rVV10 predicts that a sheet of MgMn2O8 (space group P-3m1) (1 layer) has a formation energy from the elements of -1.61 eV per atom.
r2SCAN+SOC gives Ag<sub>2</sub>GeTe<sub>3</sub> (space group Imm2, orthorhombic) (remark: doubtful: it includes the strain energy of another functional's geometry) a formation energy from the elements of -0.08 eV per atom.
DFT (r2SCAN) gives TiNb3Al8 (space group Cm) a formation energy from the elements of -0.43 eV per atom.
SevenNet-0+D3(BJ) (machine-learned potential) predicts that LaAgSeTe (space group R-3m, rhombohedral) has a formation energy from the elements of -1.20 eV per atom.
PET-OMat-S (machine-learned potential) gives Y<sub>3</sub>Ag<sub>2</sub>Al (space group P-3m1, trigonal) a formation energy from the elements of -0.38 eV per atom.
DFT (r2SCAN) gives In<sub>5</sub>Bi (space group R32, rhombohedral) a formation energy from the elements of 0.04 eV per atom.
PET-OMat-S (machine-learned potential) gives USeTe (space group Pnma, orthorhombic) a formation energy from the elements of -0.92 eV per atom.
DFT (r2SCAN) gives Na<sub>2</sub>AgAsS<sub>4</sub> (space group Pmn2<sub>1</sub>, orthorhombic) a formation energy from the elements of -0.64 eV per atom.
DFT (r2SCAN) gives AgIn<sub>3</sub>Sb<sub>2</sub>Te<sub>2</sub> (space group P-4m2, tetragonal) a formation energy from the elements of -0.30 eV per atom.
vdW-DF-cx gives TaNb<sub>3</sub>Pt<sub>5</sub> (space group Imm2, orthorhombic) (remark: doubtful: it includes the strain energy of another functional's geometry) a formation energy from the elements of -0.51 eV per atom.
rMS-RPBEl gives lithium metathioborate (LiBS<sub>2</sub>) (space group I-42d, tetragonal) a formation energy from the elements of -0.78 eV per atom.
rev-vdW-DF2 gives BaIrNiAs<sub>2</sub> (space group I-4m2, tetragonal) (remark: doubtful: it includes the strain energy of another functional's geometry) a formation energy from the elements of -0.61 eV per atom.
hybrid DFT (HSE06) predicts that a nanosheet of InTaOBr<sub>4</sub> (space group C2, monoclinic) (1L nanosheet) (remark: doubtful: it includes the strain energy of another functional's geometry) has a formation energy from the elements of -1.38 eV per atom.
OFR2 predicts that LaPd2Ga2 (space group P4/nmm) (remark: doubtful: it includes the strain energy of another functional's geometry) has a formation energy from the elements of -0.84 eV per atom.
hybrid DFT (HSE06) predicts that GeSiC (space group I-4m2) (remark: doubtful: it includes the strain energy of another functional's geometry) has a formation energy from the elements of 0.37 eV per atom.
PET-OMat-S (machine-learned potential) gives Ti<sub>3</sub>NbMn<sub>4</sub> (space group Pmmm, orthorhombic) a formation energy from the elements of -0.26 eV per atom.
LAK predicts that SrPb<sub>2</sub>Te<sub>3</sub> (space group P-3m1, trigonal) (remark: doubtful: it includes the strain energy of another functional's geometry) has a formation energy from the elements of -0.93 eV per atom.
hybrid DFT (HSE06) predicts that MgSc<sub>7</sub>Rh<sub>2</sub>Ag<sub>6</sub> (space group I4mm, tetragonal) has a formation energy from the elements of -0.49 eV per atom.
r2SCAN+rVV10 predicts that Ni<sub>2</sub>AuSn<sub>4</sub> (space group R-3m, rhombohedral) has a formation energy from the elements of -0.21 eV per atom.
AM05 gives chalcopyrite silver aluminium diselenide (remark: doubtful: it includes the strain energy of another functional's geometry) a formation energy from the elements of -0.55 eV per atom.
hybrid DFT (HSE06) gives BaIn<sub>2</sub>Ga (space group Amm2, orthorhombic) (remark: doubtful: it includes the strain energy of another functional's geometry) a formation energy from the elements of -0.39 eV per atom.
MACE-MPA-0 (machine-learned potential) gives Mg<sub>2</sub>RhNiSb<sub>2</sub> (space group Ibam, orthorhombic) a formation energy from the elements of -0.43 eV per atom.
PET-OMAD-S (machine-learned potential) gives Hf<sub>2</sub>In<sub>4</sub>Ga (space group P4/mbm, tetragonal) a formation energy from the elements of -0.24 eV per atom.
DFT (PBEsol) predicts that Co<sub>3</sub>NiAg<sub>2</sub>Al<sub>15</sub> (space group Cm, monoclinic) has a formation energy from the elements of -0.14 eV per atom.
DFT (r2SCAN) gives CsK<sub>2</sub>OsO<sub>4</sub> (space group I-4m2, tetragonal) a formation energy from the elements of -1.48 eV per atom.
MACE-MPA-0 (machine-learned potential) predicts that InGa4Sb5 (space group I-4) has a formation energy from the elements of -0.15 eV per atom.
DFT-LDA predicts that PtTeSe4 (space group P-1) (remark: doubtful: it includes the strain energy of another functional's geometry) has a formation energy from the elements of -0.10 eV per atom.
DFT (PBEsol) gives a nanosheet of CoPt<sub>3</sub>Se<sub>8</sub> (space group R-3m, rhombohedral) (1L nanosheet) (remark: doubtful: it includes the strain energy of another functional's geometry) a formation energy from the elements of -0.29 eV per atom.
DFT (r2SCAN) predicts that CdHg<sub>4</sub>S<sub>5</sub> (space group I-4, tetragonal) (remark: doubtful) has a formation energy from the elements of -0.31 eV per atom.
DFT (PBEsol) predicts that MnFe<sub>2</sub>Ni<sub>9</sub> (space group Cmmm, orthorhombic) has a formation energy from the elements of -0.09 eV per atom.
DFT (PBEsol) gives Cd<sub>4</sub>S<sub>3</sub>Se (space group Pmn2<sub>1</sub>, orthorhombic) a formation energy from the elements of -0.62 eV per atom.
DFT (r2SCAN) gives AgCuIn<sub>2</sub>Te<sub>3</sub>S (space group Cm, monoclinic) a formation energy from the elements of -0.41 eV per atom.